r2SCAN+rVV10 predicts that wurtzite-type GaN with boron substituted on 16.7% of the cation sites (zero stress, single Ga$_{40}$B$_{8}$N$_{48}$ SQS, monodomain state) (remark: this method missed its lab check) has a piezoelectric constant d31 of -0.8 pm/V and a piezoelectric constant d15 of -2.0 pm/V.
r2SCAN+rVV10 gives Pca2₁ Hf$_{0.5}$Zr$_{0.5}$O$_{2}$ with La on 6.25% and P on 6.25% of the cation sites (fully relaxed, one Hf$_{14}$Zr$_{14}$La$_{2}$P$_{2}$O$_{64}$ special quasirandom structure (SQS), single-domain, x_1 along the long axis and x_3 along P, with P referenced to fluorite) (remark: not checked against measurements; the polar phase is strongly distorted; a more distorted form of the stress-free polar phase is lower; uncertain, as one strain is very soft) a piezoelectric constant d31 of 12.8 pm/V, a piezoelectric constant d32 of -27.1 pm/V, a piezoelectric constant d15 of 20.2 pm/V and a piezoelectric constant d24 of 4.5 pm/V.
DFT-PBEsol predicts that calcium- and niobium-codoped wurtzite GaN, with 33.3% and 16.7% of cation sites occupied, respectively (zero stress, single Ga$_{24}$Ca$_{16}$Nb$_{8}$N$_{48}$ SQS, monodomain state) (remark: the same calculation in r2SCAN+rVV10 missed its lab check; uncertain, as one strain is very soft) has a piezoelectric constant d31 of -7.9 pm/V and a piezoelectric constant d15 of -6.4 pm/V.
hybrid DFT (HSE06) gives calcium- and tantalum-codoped wurtzite GaN, with 33.3% and 16.7% of cation sites occupied, respectively (zero stress, single Ga$_{24}$Ca$_{16}$Ta$_{8}$N$_{48}$ SQS, monodomain state) (remark: the same calculation in r2SCAN+rVV10 missed its lab check; uncertain, as one strain is very soft) a piezoelectric constant d31 of -2.2 pm/V and a piezoelectric constant d15 of -4.4 pm/V.
DFT (LDA) gives polar orthorhombic (Pca21) ZrO2 with Mg on 9.38% of the cation sites and compensating vacancies on 4.69% of the O sites (stress-free, one quasi-random Zr29Mg3O61 cell, single domain, axis 1 the long one and 3 along the polarization as counted from fluorite) (remark: not checked against measurements; a more distorted form of the stress-free polar phase is lower) a piezoelectric constant d31 of 15.3 pm/V, a piezoelectric constant d32 of -7.1 pm/V, a piezoelectric constant d15 of 5.4 pm/V and a piezoelectric constant d24 of 27.0 pm/V.
DFT (r2SCAN) predicts that polar o-ZrO$_{2}$ with 18.8% of the cations replaced by Tm and 4.69% of the O sites left vacant as compensation (fully relaxed, one Zr$_{26}$Tm$_{6}$O$_{61}$ special quasirandom structure (SQS), single-domain, x_1 along the long axis and x_3 along P, with P referenced to fluorite) (remark: not checked against measurements; the polar phase is strongly distorted) has a piezoelectric constant d31 of 2.3 pm/V, a piezoelectric constant d32 of -3.2 pm/V, a piezoelectric constant d15 of 2.8 pm/V and a piezoelectric constant d24 of 8.8 pm/V.
DFT (LDA) gives polar o-Hf$_{0.5}$Zr$_{0.5}$O$_{2}$ with 12.5% of the cations replaced by Sm and 3.12% of the O sites left vacant as compensation (fully relaxed, one Hf$_{14}$Zr$_{14}$Sm$_{4}$O$_{62}$ special quasirandom structure (SQS), single-domain, x_1 along the long axis and x_3 along P, with P referenced to fluorite) (remark: not checked against measurements; the polar phase is strongly distorted) a piezoelectric constant d31 of 4.6 pm/V, a piezoelectric constant d32 of -3.2 pm/V, a piezoelectric constant d15 of 5.3 pm/V and a piezoelectric constant d24 of 19.2 pm/V.
DFT (r2SCAN) predicts that polar o-Hf$_{0.5}$Zr$_{0.5}$O$_{2}$ with 12.5% of the cations replaced by Er and 3.12% of the O sites left vacant as compensation (fully relaxed, one Hf$_{14}$Zr$_{14}$Er$_{4}$O$_{62}$ special quasirandom structure (SQS), single-domain, x_1 along the long axis and x_3 along P, with P referenced to fluorite) (remark: not checked against measurements) has a piezoelectric constant d31 of 1.4 pm/V, a piezoelectric constant d32 of -3.2 pm/V, a piezoelectric constant d15 of 3.0 pm/V and a piezoelectric constant d24 of 9.8 pm/V.
DFT-PBEsol predicts that Pca2₁ ZrO$_{2}$ with Sr on 6.25% and Mo on 6.25% of the cation sites (fully relaxed, one Zr$_{28}$Sr$_{2}$Mo$_{2}$O$_{64}$ special quasirandom structure (SQS), single-domain, x_1 along the long axis and x_3 along P, with P referenced to fluorite) (remark: not checked against measurements; uncertain, as one strain is very soft) has a piezoelectric constant d31 of -6.8 pm/V, a piezoelectric constant d32 of -3.1 pm/V, a piezoelectric constant d15 of -4.7 pm/V and a piezoelectric constant d24 of 12.9 pm/V.
DFT-PBEsol gives Pca2₁ HfO$_{2}$ with Ga on 12.5% and Nb on 12.5% of the cation sites (fully relaxed, one Hf$_{24}$Ga$_{4}$Nb$_{4}$O$_{64}$ special quasirandom structure (SQS), single-domain, x_1 along the long axis and x_3 along P, with P referenced to fluorite) (remark: not checked against measurements; uncertain, as one strain is very soft) a piezoelectric constant d31 of -11.7 pm/V, a piezoelectric constant d32 of -2.2 pm/V, a piezoelectric constant d15 of -9.4 pm/V and a piezoelectric constant d24 of 11.6 pm/V.
DFT (r2SCAN) gives vacancy-compensated ZrO$_{2}$:Sr (space group Pca21, 6.25 at.% Sr on a cation basis, 3.12% of O sites empty, dopants filling neighboring cation planes ⊥ c in turn) (mechanically free, Zr$_{30}$Sr$_{2}$O$_{62}$ cell, monodomain, long axis as 1, polarization as 3, sign of P taken from the fluorite reference) (remark: not checked against measurements) a piezoelectric constant d31 of -0.4 pm/V, a piezoelectric constant d32 of -6.6 pm/V, a piezoelectric constant d15 of -2.8 pm/V and a piezoelectric constant d24 of 8.9 pm/V.
DFT (r2SCAN) predicts that Pca2₁ Hf$_{0.5}$Zr$_{0.5}$O$_{2}$ with Ge on 6.25% and Ti on 6.25% of the cation sites (fully relaxed, one Hf$_{14}$Zr$_{14}$Ge$_{2}$Ti$_{2}$O$_{64}$ special quasirandom structure (SQS), single-domain, x_1 along the long axis and x_3 along P, with P referenced to fluorite) (remark: not checked against measurements; uncertain, as one strain is very soft) has a piezoelectric constant d31 of -46.3 pm/V, a piezoelectric constant d32 of 0.3 pm/V, a piezoelectric constant d15 of -30.9 pm/V and a piezoelectric constant d24 of 4.2 pm/V.
hybrid DFT (HSE06) predicts that polar o-ZrO$_{2}$ with 18.8% of the cations replaced by Yb and 4.69% of the O sites left vacant as compensation (fully relaxed, one Zr$_{26}$Yb$_{6}$O$_{61}$ special quasirandom structure (SQS), single-domain, x_1 along the long axis and x_3 along P, with P referenced to fluorite) (remark: not checked against measurements; the polar phase is strongly distorted) has a piezoelectric constant d31 of 2.2 pm/V, a piezoelectric constant d32 of -3.2 pm/V, a piezoelectric constant d15 of 2.5 pm/V and a piezoelectric constant d24 of 7.8 pm/V.
r2SCAN+rVV10 predicts that polar o-Hf$_{0.5}$Zr$_{0.5}$O$_{2}$ with 12.5% of the cations replaced by Y and 3.12% of the O sites left vacant as compensation (fully relaxed, one Hf$_{14}$Zr$_{14}$Y$_{4}$O$_{62}$ special quasirandom structure (SQS), single-domain, x_1 along the long axis and x_3 along P, with P referenced to fluorite) (remark: not checked against measurements) has a piezoelectric constant d31 of 2.7 pm/V, a piezoelectric constant d32 of -3.6 pm/V, a piezoelectric constant d15 of 4.0 pm/V and a piezoelectric constant d24 of 10.3 pm/V.
DFT (LDA) gives Sc-doped wurtzite ZnO with Sc on 4.17% of cation sites and charge-compensating vacancies on 2.08% of cation sites (zero stress, single Zn$_{45}$Sc$_{2}$O$_{48}$ SQS, monodomain state) (remark: the same calculation in r2SCAN+rVV10 missed its lab check) a piezoelectric constant d31 of -13.2 pm/V and a piezoelectric constant d15 of -13.6 pm/V.
r2SCAN+rVV10 predicts that calcium- and tantalum-codoped wurtzite GaN, with 25% and 12.5% of cation sites occupied, respectively (zero stress, single Ga$_{30}$Ca$_{12}$Ta$_{6}$N$_{48}$ SQS, monodomain state) (remark: this method missed its lab check) has a piezoelectric constant d31 of -4.1 pm/V and a piezoelectric constant d15 of -10.2 pm/V.
DFT (r2SCAN) predicts that polar o-ZrO$_{2}$ with 12.5% of the cations replaced by Sb and 3.12% of the O sites left vacant as compensation (fully relaxed, one Zr$_{28}$Sb$_{4}$O$_{62}$ special quasirandom structure (SQS), single-domain, x_1 along the long axis and x_3 along P, with P referenced to fluorite) (remark: not checked against measurements; uncertain, as one strain is very soft) has a piezoelectric constant d31 of 136.7 pm/V, a piezoelectric constant d32 of -180.0 pm/V, a piezoelectric constant d15 of -137.9 pm/V and a piezoelectric constant d24 of 19.9 pm/V.
DFT-PBEsol gives calcium- and tantalum-codoped wurtzite AlN, with 33.3% and 16.7% of cation sites occupied, respectively (zero stress, single Al$_{24}$Ca$_{16}$Ta$_{8}$N$_{48}$ SQS, monodomain state) (remark: the same calculation in r2SCAN+rVV10 missed its lab check; uncertain, as one strain is very soft) a piezoelectric constant d31 of -13.7 pm/V and a piezoelectric constant d15 of -4.1 pm/V.
hybrid DFT (HSE06) gives polar orthorhombic (Pca21) ZrO2 with Y on 12.5% of the cation sites and compensating vacancies on 3.12% of the O sites, with the dopants filling adjacent cation planes in turn, normal to the polar phase's b axis (stress-free, Zr28Y4O62 cell, single domain, axis 1 the long one and 3 along the polarization as counted from fluorite) (remark: not checked against measurements; the polar phase is strongly distorted) a piezoelectric constant d31 of -1.3 pm/V, a piezoelectric constant d32 of -2.2 pm/V, a piezoelectric constant d15 of -0.3 pm/V and a piezoelectric constant d24 of 11.0 pm/V.
hybrid DFT (HSE06) predicts that wurtzite Zn0.67Mg0.33O with Sc on 4.17% of the cation sites and compensating vacancies on 2.08% of the cation sites (stress-free, one quasi-random Zn29Mg16Sc2O48 cell, single domain) (remark: the same calculation in r2SCAN+rVV10 missed its lab check) has a piezoelectric constant d31 of -12.1 pm/V and a piezoelectric constant d15 of -7.9 pm/V.
DFT-PBEsol gives polar o-Hf$_{0.5}$Zr$_{0.5}$O$_{2}$ with 12.5% of the cations replaced by Yb and 3.12% of the O sites left vacant as compensation (fully relaxed, one Hf$_{14}$Zr$_{14}$Yb$_{4}$O$_{62}$ special quasirandom structure (SQS), single-domain, x_1 along the long axis and x_3 along P, with P referenced to fluorite) (remark: not checked against measurements) a piezoelectric constant d31 of 3.3 pm/V, a piezoelectric constant d32 of -3.6 pm/V, a piezoelectric constant d15 of 4.4 pm/V and a piezoelectric constant d24 of 11.7 pm/V.
DFT (r2SCAN) predicts that polar orthorhombic (Pca21) ZrO2 with Y on 9.38% of the cation sites and V on 9.38% of the cation sites (stress-free, one quasi-random Zr26Y3V3O64 cell, single domain, axis 1 the long one and 3 along the polarization as counted from fluorite) (remark: not checked against measurements; the polar phase is strongly distorted; uncertain, as one strain is very soft) has a piezoelectric constant d31 of -21.4 pm/V, a piezoelectric constant d32 of -13.8 pm/V, a piezoelectric constant d15 of -126.5 pm/V and a piezoelectric constant d24 of 4.9 pm/V.